Y3CdGaS7 (space group #173); GGA-PBEsol (remark: doubtful); harmonic average of the effective mass of holes over crystal directions 0.780 m_e
W2MoTe3SSe2, 2D slab; WC; harmonic average of the effective mass of holes over crystal directions 0.523 m_e
Li2Ga2S3O (space group #7); WC (remark: doubtful); harmonic average of the effective mass of holes over crystal directions 1.643 m_e
Pb2MgMoO6 (space group #87); r²SCAN+rVV10 (remark: doubtful); harmonic average of the effective mass of holes over crystal directions 0.667 m_e
PbCdSSe (space group R3m); DFT-LDA; harmonic average of the effective mass of holes over crystal directions 0.455 m_e; modulus of rigidity (Hill average) 21.95 GPa; Young's modulus (Voigt–Reuss–Hill average) 59.26 GPa; second-order elastic constant C11 92.57 GPa; second-order elastic constant C12 52.25 GPa
Cu2InAlO4 (space group C2/m); GGA-PBE (remark: doubtful); harmonic average of the effective mass of holes over crystal directions 3.006 m_e
BiSbSTe2 (space group #12); GGA-PBEsol; harmonic average of the effective mass of holes over crystal directions 0.423 m_e
Al3In3WO12 (space group #146); WC; harmonic average of the effective mass of holes over crystal directions 7.245 m_e
Hf2Se3S (space group #8); PBE+D3(BJ); harmonic average of the effective mass of holes over crystal directions 0.315 m_e
Y2TaNbO8 (space group #2); GGA-PBEsol; harmonic average of the effective mass of holes over crystal directions 3.734 m_e
ScBiSSeTe, sheet; r2SCAN meta-GGA (remark: doubtful); harmonic average of the effective mass of holes over crystal directions 0.324 m_e
SnGeSi4 (space group #44); GLLB-SC; harmonic average of the effective mass of holes over crystal directions 0.177 m_e
NaLiTa2O6 (space group #146); revPBE (remark: doubtful); harmonic average of the effective mass of holes over crystal directions 2.224 m_e
LuSc3Ga2Al2O12 (space group #146); GGA-PBE (remark: doubtful); harmonic average of the effective mass of holes over crystal directions 3.416 m_e
Al2AsSb (space group #115); r²SCAN+D3(BJ); harmonic average of the effective mass of holes over crystal directions 0.228 m_e
Pb3ZrSn2O9 (space group #38); LAK; harmonic average of the effective mass of holes over crystal directions 1.023 m_e